DFT results

Calculations on a (11̄0) slab of Ba₁₆AgHf₃O₂₄ (space group P1̄, no. 2) with r2SCAN yield a γ_surf of 0.62 J m⁻².

Calculations on a (310) slab of YHf₂WRe₅ (space group Cmcm, no. 63) with r2SCAN yield a γ_surf of 2.75 J m⁻².

With r2SCAN+rVV10, we obtain for a (010) slab of Mg₃In₃Bi (space group Cmmm, no. 65) a γ_surf of 0.38 J m⁻².

With r2SCAN, we obtain for a (0001) slab of LaAlGe₃O₉ (space group R3̄, no. 148) a γ_surf of 0.23 J m⁻².

With r2SCAN+U+rVV10, we obtain for the (0001) surface of Na3Cu(NO3)4 (space group R-3) (another cut) (remark: may be polar) a γ_surf of 0.82 J m⁻².

With r2SCAN, we obtain for a (001) slab of CsSc₃Ru₂Sn (space group P4/nmm, no. 129) a γ_surf of 0.05 J m⁻².

Calculations on the (01-15) surface of Sc2TiTa2N5 (space group R-3m) with r2SCAN yield a γ_surf of 2.00 J m⁻².

With r2SCAN, we obtain for a (011) slab of TlCaPb₂SnV₃O₁₂ (space group P1̄, no. 2) a γ_surf of 0.32 J m⁻².